r²SCAN run on Tl4Pt2S2TeSe (Cm) finished: formation enthalpy = -0.42 eV atom⁻¹
PBEsol run on Ca3 O5 Si1 (P-43m, cubic) finished: calculated bandgap = 3.34 eV
PET-OMat-S+D3(BJ) (machine-learned potential) run on As2 Se3 (C2/m, monoclinic), +1.5% [100] uniaxial strain finished: strain-induced change in total energy = 0.661 meV/atom, uniaxial tensile stress (negative in compression) = 0.570 GPa
HSEsol run on ordered Sn0.5Ge0.5Se2 (Cmmm, orthorhombic) finished: calculated bandgap = 0.00 eV
TM run on ordered In0.25Ga0.5Al0.25P (I-42m, tetragonal) finished: formation enthalpy = -0.35 eV atom⁻¹
PET-OMat-S+D3(BJ) (machine-learned potential) run on Al1 H2 I5 (P1, triclinic) (remark: without LO-TO splitting) finished: highest Γ-point phonon frequency = 1904 cm^-1
PET-MAD-S 1.6 (machine-learned potential) run on Ca3 Ge1 Sn2 Te6 (P1, triclinic) finished: isotropic shear modulus μ (Hill approximation) = 22.28 GPa, Hill-averaged Young's modulus = 54.76 GPa, max. Γ phonon freq. (computed cell) = 172.2 cm^-1, alloy formation enthalpy from the Pm parent compounds CaGeTe2 and CaSnTe2 = 2.531 meV/atom, ν_VRH = 0.229, longitudinal wave speed cL in a polycrystal = 3.504 km/s
vdW-DF-cx run on InAl3P3Sb (R3m) finished: calculated bandgap = 0.51 eV
r²SCAN run on Bi3 Sr2 (Immm, orthorhombic), fixed Ba2Bi3 cell finished: calculated bandgap = 0.00 eV
PBEsol run on O1 Ti1 Zr3 (Pm-3m, cubic) finished: volume per atom = 17.4 Å³/atom
PBEsol run on Ir6 W1 Zr1 (P4/mmm, tetragonal), fixed TaWIr6 cell finished: ρ(300 K) = 8.2 μΩ·cm
GAM run on Ag1 Cs5 O2 Te1 (P4/mmm, tetragonal) finished: volume per atom = 42.8 Å³/atom